r2SCAN+U run on CuCoO2 (space group P-1) finished: formation energy from the elements = -0.85 eV atom⁻¹
r2SCAN run on TaNb4Fe4P4(130) (space group I4/m) finished: workfunction = 4.35 eV
r2SCAN run on Zn3InGaN4 (space group Pca2_1) finished: net magnetic moment μ = 0.00 μB/atom
r2SCAN run on ZnPdScF7 (space group C222_1) finished: cell volume per atom = 13.0 Å³/atom
r2SCAN run on NaBH4 (space group P4_2/nmc) finished: mean reaction energy for full H2 release = 1.08 eV per molecule, maximum mass loss as H2 = 10.66 %
r2SCAN run on CrTiO4 (space group I41md) finished: largest atomic magnetic moment = 1.78 μ_B, magnetization = 0.39 T, absolute value of the spin polarization at EF = 100 %, FM stabilisation energy against the most favourable competing order = 18.2 meV per magnetic atom
DFT (r2SCAN) run on SrBiCdFeO6 (space group Pc) finished: Eg (r2SCAN starting point of G0W0) = 0.64 eV
r2SCAN+U run on LaCoInO5 (space group Pnma) (remark: the magnetic order is undecided) finished: net magnetic moment μ = 0.38 μB/atom
r2SCAN+rVV10 run on ZnScInSe4 (space group P2_1/m) finished: density = 4.97 g cm⁻³, energy relative to competing phases = 17 meV/atom, cohesive energy (E_coh) = 3.94 eV atom⁻¹
r2SCAN run on Rh3F4 (space group Pm-3n) (remark: the magnetic order is undecided) finished: largest atomic magnetic moment = 0.32 μ_B, magnetization = 0.00 T, absolute value of the spin polarization at EF = 0.00 %, FM stabilisation energy against the most favourable competing order = -2 meV per magnetic atom
r2SCAN run on BiGaO3 (space group Cm), (021) surface finished: γ_surf = 0.94 J m⁻²
r2SCAN run on SrZnGa2S5 (space group Cm) finished: cell volume per atom = 23.2 Å³/atom
HSE06 run on Cu2CdSiSeS3 (space group Cm) finished: theoretical E_gap = 2.09 eV
r2SCAN run on FePSe (space group P2_1/c) finished: incompressibility = 147 GPa
PBEsol+DMFT at 600 K with a fixed double counting run on ThFe2Ge2 (space group I4/mmm), double counting: fixed, bands: pbesol, kelvin: 600 finished: DMFT magnetic-ion character of the band-edge states (lesser of the two edge values, 0 if there is no gap or a broad band defines it) = 0.00 %
r2SCAN run on SrInRuO5 (space group Fddd) finished: density = 6.12 g cm⁻³, energy relative to competing phases = 44 meV/atom, cohesive energy (E_coh) = 4.98 eV atom⁻¹
r2SCAN run on CaSn(CO3)2 (space group P2_1/c) finished: cell volume per atom = 13.6 Å³/atom
HSE06 run on La2Si2O7 (space group C2/c) finished: net magnetic moment μ = 0.00 μB/atom
r2SCAN run on Hf2Ti5 (space group R-3m) finished: density = 7.43 g cm⁻³, cohesive energy (E_coh) = 5.12 eV atom⁻¹, N(EF) = 0.676 per eV per atom
r2SCAN run on SrCo2NbN3 (space group Cmcm) (remark: the magnetic order is undecided) finished: largest atomic magnetic moment = 1.86 μ_B, magnetization = 0.00 T, absolute value of the spin polarization at EF = 0.00 %, FM stabilisation energy against the most favourable competing order = 0.0 meV per magnetic atom
r2SCAN+rVV10 run on CsGa3Te8Cl12 (space group R32) finished: density = 3.53 g cm⁻³, energy relative to competing phases = 36 meV/atom, cohesive energy (E_coh) = 2.89 eV atom⁻¹
r2SCAN+rVV10 run on Ag2CoGe2Te5 (space group Pc) finished: formation energy from the elements = -0.06 eV atom⁻¹
r2SCAN+rVV10 run on CuHfTaTe5 (space group P-1) finished: cell volume per atom = 30.0 Å³/atom
r2SCAN+U run on Ba2Fe6O11 (space group P321) finished: stabilization energy of the most stable spin configuration found, collinear or not, relative to the trial's own configuration = 14.9 meV per magnetic atom, noncollinear stabilization energy with the crystal structure held fixed = 17.9 meV per magnetic atom, ∠(Si, Sj) for the closest spins that are neither parallel nor antiparallel = 120 °, noncollinear (NCL) energy gain ΔE vs. the lowest collinear (CL) state = 14.9 meV per magnetic atom, noncoplanar stabilization energy relative to the most stable coplanar or collinear spin configuration = 0.0 meV per magnetic atom, energy of the FM state above the lowest magnetic order (collinear or noncollinear) = 288 meV per magnetic atom
r2SCAN run on Li3MgTi6V2N12 (space group P-1) finished: modulus of rigidity = 167 GPa, tensile modulus = 398 GPa
r2SCAN+rVV10 run on Bi4Sn2Te9 (space group P-3m1), no spin finished: density = 7.24 g cm⁻³, cohesive energy (E_coh) = 2.90 eV atom⁻¹, N(EF) = 0.19 per eV per atom
r2SCAN run on Zr3O2 (space group Cm) finished: cell volume per atom = 14.9 Å³/atom
r2SCAN run on BiOF (space group R3) finished: theoretical smallest valence-to-conduction band separation at the same k-point = 3.51 eV [experiment: BiOF (matlockite (PbFCl) type, P4/nmm): band gap = 3.6 eV]
r2SCAN run on Y2O3 (space group R-3c) finished: formation energy from the elements = -3.82 eV atom⁻¹ [experiment: Y2O3 (Ia-3): formation enthalpy = -1906 kJ/mol (298 K)]
r2SCAN+rVV10 run on Al3CO2 (space group P3), no spin finished: cell volume per atom = 10.3 Å³/atom
the RPA on the rivals' mixture (on r2SCAN's orbitals) run on LiAsN2 (space group I-42d) finished: RPA energy with respect to decomposition products = 59 meV/atom
r2SCAN run on ZrMoN2 (space group P6_3/mmc) finished: cell volume per atom = 11.0 Å³/atom